Task: estimate the DFT (r2SCAN) result for the Gd$_{2}$Cu$_{2}$As$_{3}$O (102) surface (#129).
Answer: surface energy 1.0 J/m2

Q: What does r²SCAN+rVV10 give for the Mg$_{4}$CdTe$_{5}$ (312) surface (#82)?
A: The surface energy is 0.5 J/m2.

Task: estimate the DFT (r2SCAN) result for the NiPt$_{3}$Si$_{4}$ (012) surface (#11) (NM calculation).
Answer: surface energy 1.3 J/m2

Task: estimate the r²SCAN+rVV10 result for the Cs$_{2}$(O$_{2}$)Br (201) surface (#12) (remark: perhaps lowered by a distortion).
Answer: surface energy 0.2 J/m2

Task: estimate the r²SCAN+rVV10 result for the Bi$_{2}$ScS$_{4}$Br (101) surface (#11).
Answer: surface energy 0.2 J/m2

Task: estimate the DFT (r2SCAN) result for the (10-12) surface of La3As2Te (P-3m1).
Answer: surface energy 0.6 J/m2

Q: What does DFT (r2SCAN) give for the (100) surface of Hf3SiO8 (P-43m)?
A: The surface energy is 1.6 J/m2.

Task: estimate the r²SCAN+D4 result for the GeSiSe$_{3}$ (20$\bar{1}$) surface (#12).
Answer: surface energy 0.3 J/m2

Q: What does DFT (r2SCAN) give for the NbW$_{2}$Mo$_{8}$ (310) surface (#12)?
A: The surface energy is 3.3 J/m2.

Task: estimate the DFT (r2SCAN) result for the (110) surface of ThAgSn2 (P4/mmm).
Answer: surface energy 0.9 J/m2

Task: estimate the r²SCAN+rVV10 result for the TaNbB (101) surface (#63).
Answer: surface energy 3.2 J/m2

Task: estimate the DFT (r2SCAN) result for the TiSi$_{2}$O$_{6}$ (110) surface (#15).
Answer: surface energy 0.7 J/m2

Q: What does r²SCAN+rVV10 give for the (010) surface of In3Sb2Te (Immm)?
A: The surface energy is 0.4 J/m2.

Task: estimate the DFT (r2SCAN) result for the ZrNb$_{2}$C$_{2}$ (0001) surface (#166).
Answer: surface energy 2.6 J/m2

Task: estimate the DFT (r2SCAN) result for the Ca$_{3}$CrS$_{5}$ (11$\bar{2}$2) surface (#193).
Answer: surface energy 0.7 J/m2

Q: What does r²SCAN+rVV10 give for the AgRhS$_{2}$ (10$\bar{1}$7) surface (#160) (remark: may be polar)?
A: The surface energy is 1.0 J/m2.

Q: What does r²SCAN+rVV10 give for the NbBr$_{2}$Cl$_{2}$ (001) surface (#71)?
A: The surface energy is 0.1 J/m2.

Task: estimate the DFT (r2SCAN) result for the (10-11) surface of Zr2Fe3Ge (P63/mmc).
Answer: surface energy 2.3 J/m2

Task: estimate the DFT (r2SCAN) result for the LaRhI (0001) surface (#164).
Answer: surface energy 0.0 J/m2

Task: estimate the r²SCAN+rVV10 result for the BaCdAsF (103) surface (#129).
Answer: surface energy 0.8 J/m2

Task: estimate the DFT (r2SCAN) result for the (110) surface of NiTeO4 (P2/c).
Answer: surface energy 1.2 J/m2

Task: estimate the DFT (r2SCAN) result for the Fe$_{10}$Al$_{6}$B (10$\bar{1}$1) surface (#162).
Answer: surface energy 2.0 J/m2

Q: What does r²SCAN+rVV10 give for the NbMoS$_{4}$ (0001) surface (#160)?
A: The surface energy is 0.2 J/m2.

Q: What does DFT (r2SCAN) give for the HgZnS$_{2}$ (10$\bar{1}$4) surface (#160)?
A: The surface energy is 0.4 J/m2.